First-principles data

GaF3(01-12) surface with one added formula unit of GaF3, reaction Ga(PMe3)* + 3 F* → GaF3(PMe3)(g) at the added Ga atom (originally bonded to 6 F), 2.01 nm² cell by r²SCAN+rVV10 (remark: not checked against measurements; a state may be metastable) -> energy change on desorption of the etch product 3.22 eV
LaCl3(10-10), reaction La(OCH3)* + 2 Cl* → La vacancy + LaCl2(OCH3)(g) at a top La atom (originally bonded to 8 Cl), 1.96 nm² cell by HSE06-D3(BJ)//r²SCAN+rVV10 (remark: not checked against measurements) -> energy change on desorption of the etch product 4.96 eV
α-AlF3(01-12) at the hexacoordinated surface site, reaction Al(PMe3)2* + 3 F* → Al vacancy + AlF3(PMe3)2(g) at a top Al atom (originally bonded to 6 F), 1.92 nm² cell by rev-vdW-DF2//r²SCAN+rVV10 (remark: not checked against measurements; a state may be metastable) -> energy change on desorption of the etch product 3.72 eV
fluorinated (-111) surface of monoclinic HfO2 with 18.3 F atoms per nm², reaction Hf(NMe3)* + 4 F* → Hf vacancy + HfF4(NMe3)(g) at a top Hf atom (originally bonded to 6 F; already out on the surface, 6.3 Å from its lattice site), in a rebuilt form of the surface, 1.31 nm² cell by ωB97M-V//r²SCAN+rVV10 (remark: not checked against measurements; the surface has many rebuilt forms, and lower ones may exist; the surface is metastable, as it has a lower form) -> energy change on desorption of the etch product 3.32 eV
β-phase ZrF4(100) with a single added ZrF4 unit, reaction Zr(CF3COO)3* + F* → ZrF(CF3COO)3(g) at the added Zr atom (originally bonded to 6 F), 1.54 nm² cell by rev-vdW-DF2//r²SCAN+rVV10 (remark: not checked against measurements) -> energy change on desorption of the etch product 2.74 eV
CoCl2 (10-14), reaction Co(dmae)* + Cl* → Co vacancy + CoCl(dmae)(g) (dmae = 2-dimethylaminoethoxide) at a top Co atom (originally bonded to 5 Cl), 1.49 nm² cell by ωB97M-V//r²SCAN+rVV10 (remark: not checked against measurements; its electronic state is in doubt) -> energy change on desorption of the etch product 3.76 eV
HfF4 (-111), reaction HfCl3* + F* → Hf vacancy + HfFCl3(g) at a top Hf atom (originally bonded to 6 F), 1.78 nm² cell by RPBE//r²SCAN+rVV10 (remark: not checked against measurements; a state may be metastable) -> energy change on desorption of the etch product 0.53 eV